Calculated properties

When MnFeSb (space group Pnma, no. 62) is calculated with r²SCAN, the resistivity–mean free path product along the worst axis is 62.8 ×10⁻¹⁶ Ω m² and the spin polarization of the current is 65 %.

We ran r²SCAN+rVV10 on SrAuScTe₃ (space group P2₁/m, no. 11) and found that its elastic constant C44 is 22.6 GPa, its elastic constant C55 is 15.6 GPa, its elastic constant C66 is 34.5 GPa, its elastic constant C15 is -5.6 GPa, its elastic constant C25 is -2.0 GPa and its elastic constant C35 is 4.9 GPa.

We ran r²SCAN+rVV10 on C8H10N4Se2 (space group C2/c) and found that its carbon 2p occupation number per atom is 2.7, its VBM-referenced center of mass of the occupied C 2p partial DOS is -5.34 eV, its hydrogen 1s occupation number per atom is 0.6, its VBM-referenced center of mass of the occupied H 1s partial DOS is -6.11 eV, its nitrogen 2p occupation number per atom is 3.3 and its VBM-referenced center of mass of the occupied N 2p partial DOS is -4.69 eV.

We ran r²SCAN on NbIr₄Zn₃ (space group P4/mmm, no. 123) (remark: metallic, and in good metals electrons carry most of the heat) and found that its B/G is 2.53, its longitudinal elastic wave velocity (v_l) is 4.92 km/s, its transverse elastic wave velocity v_t is 2.51 km/s, its average sound velocity is 2.81 km/s, its T_D is 346 K and its κ_min is 0.94 W m-1 K-1.